DFT results

Q: What does r²SCAN+rVV10 give for the reaction Ru(EtCp)2 → C14H17Ru* + H* (by C-H scission; Ru(EtCp)2 = bis(ethylcyclopentadienyl)ruthenium) at a full inhibitor layer of iodoethane (bound by EtI → C2H4* + I* + ½ H2; 2.5 per nm²) on clean (0001) surface of ruthenium (1.57 nm² surface unit cell) (remark: the inhibitors move aside, over an unknown barrier)?
A: The d$_{TS}$(C–H), reacting atoms is 1.65 Å, the d$_{TS}$(H–Ru), reacting atoms is 1.66 Å and the d$_{TS}$(C–Ru), reacting atoms is 2.20 Å.

Q: What does r²SCAN+rVV10 give for the reaction HfCp(OMe)3 → C8H13HfO3* + H* (by C-H scission; HfCp(OMe)3 = (cyclopentadienyl)trimethoxohafnium) at a full inhibitor layer of aniline (bound by aniline → C6H6N* + ½ H2; 2.0 per nm²) on clean (110) surface of tungsten (1.48 nm² surface unit cell)?
A: The d$_{TS}$(C–H), reacting atoms is 1.41 Å, the d$_{TS}$(H–W), reacting atoms is 1.88 Å and the d$_{TS}$(C–W), reacting atoms is 2.34 Å.